Calculated properties

Y3ScMg4 (No. 229) by DFT (PBE) -> density of electronic states g(E) within roughly 0.2 eV on either side of the Fermi level 1.289 states/eV per atom, G_Hill 21.83 GPa, Young's modulus (Voigt–Reuss–Hill average) 55.96 GPa, elastic stiffness constant C11 53.60 GPa, elastic stiffness constant C12 37.35 GPa, elastic stiffness constant C44 41.21 GPa
NiCu (No. 187) by DFT (PBEsol) -> volume per atom 10.9 Å^3/atom
NbSSe, atomically thin sheet by DFT (PBE) -> average nearest-neighbor distance 2.523 Å, separation of the outermost nuclei along the surface normal 3.230 Å, a-axis length 3.409 Å, ⟨dNN⟩ (Nb site, 6-fold coordination) 2.547 Å
ZrVC2 (No. 123), biaxially strained by +3% in the (001) plane, cell otherwise fixed by DFT (PBEsol) -> average nearest-neighbor distance 2.188 Å, shortest center-to-vertex distance in the V coordination polyhedron 2.188 Å, longest center-to-vertex distance in the V coordination polyhedron 2.290 Å
Ti2CN (No. 123), external pressure of 4 GPa by DFT (PBEsol) -> change in cell volume -1.361 %
Sb4S3SeTe2, atomically thin sheet, uniaxial Δa/a0 = +4% at fixed transverse dimensions, with a the shortest lattice vector by hybrid DFT (HSE06) (remark: doubtful) -> ionization energy 5.65 eV
NbFeBi (No. 216), in the unit cell of NbFeSb by DFT (PBEsol) -> K0 214 GPa
Rb2K2Se3S3 (No. 8) by DFT (PBE) -> min. optical phonon freq. at Γ (imag. as negative) 33.86 cm^-1
ordered Ga0.75Al0.25P (No. 25) by DFT (PBE) -> theoretical minimum direct energy gap 1.627 eV
In2Al2O3S3 (R3) by DFT (r2SCAN) -> density of electronic states g(E) within roughly 0.2 eV on either side of the Fermi level 0.127 states/eV per atom
HgZn4Se4Te (No. 44) by Stillinger-Weber (force field) -> volume per atom 25.0 Å^3/atom
Ag2S (silver sulfide) (No. 63), P21/c symmetry prior to optimization by TPSS (remark: doubtful: it includes the strain energy of another functional's geometry) -> structural energy difference relative to the Cmcm form 0.26 meV atom⁻¹
MnFe2 (No. 12), +1.2% strain applied along the [001] axis by MEAM (force field) -> volume per atom 12.0 Å^3/atom
Rh (rhodium) (No. 194) by DFT (PBEsol) -> density of electronic states g(E) within roughly 0.2 eV on either side of the Fermi level 1.445 states/eV per atom
LaYGa2O6 (P-3m1), on the lattice of LaYLu2O6 by DFT (r2SCAN) -> theoretical energy gap 1.79 eV
ordered W0.5Mo0.5S2 (No. 164), -1% equibiaxial strain in (0001) by GFN1-xTB (tight binding) -> strain energy per atom 2.349 meV atom⁻¹, mean in-plane stress (negative in compression) -2.219 GPa
ReRu3 (No. 194), +0.75% equibiaxial strain in (10-10) by revPBE -> density of electronic states g(E) within roughly 0.2 eV on either side of the Fermi level 0.698 states/eV per atom
HfZrSi2O8 (No. 82), +2% strain applied along the [001] axis by PET-MAD-S 1.6 (machine-learned potential) -> volume per atom 9.9 Å^3/atom
InGaAl2Sb4 (P-4m2) by PBE+D3(BJ) (remark: doubtful: it includes the strain energy of another functional's geometry) -> ΔHf -0.08 eV per atom
Na3In2Cl5 (C2/m) by DFT (PBE) -> theoretical minimum direct energy gap 3.008 eV
ordered Sc0.75Ga0.25N (No. 166), -2.4% equibiaxial strain in (0001) by DFT (PBE) -> theoretical minimum direct energy gap 1.385 eV
MoSe2, sheet, on the lattice of MoS2 by DFT (r2SCAN) -> theoretical minimum direct energy gap 2.004 eV
PbSnO2S (No. 123) by DFT (PBEsol) -> density ρ 7.659 g/cm3, average nearest-neighbor distance 2.311 Å, a-axis length 4.089 Å, lattice parameter c 5.057 Å, ⟨dNN⟩ (Pb site, 12-fold coordination) 3.131 Å
In2GaSb3 (No. 156) by RPBE (remark: doubtful) -> density of electronic states g(E) within roughly 0.2 eV on either side of the Fermi level 0.022 states/eV per atom